Computed values

* ordered Cd0.25Hg0.5Zn0.25Te0.75S0.25 (Pm, No. 6): PBEsol+U (remark: doubtful: it includes the strain energy of another functional's geometry) energy of mixing from CdHg2ZnTe4 and CdHg2ZnS4 in the Amm2 structure 29.61 meV/atom